Simulation summary

## Ca3TiN3 (space group Cmcm, no. 63)
DFT-PBEsol results
density of states within about 0.4 eV of the Fermi level: 0.222 states/eV per atom

## Mo2IrNiSi2 (space group F-43m, no. 216), at 8 GPa
DFT-r2SCAN results
density of states within about 0.4 eV of the Fermi level: 0.873 states/eV per atom

## ordered Zr0.75Ti0.25CoGe (space group Pm, no. 6), +2.4% [100] uniaxial strain
DFT (LDA) results
density of states within about 0.4 eV of the Fermi level: 0.735 states/eV per atom

## AgTl5 (space group I4/mcm, no. 140)
HSE12s results
density of states within about 0.4 eV of the Fermi level: 0.402 states/eV per atom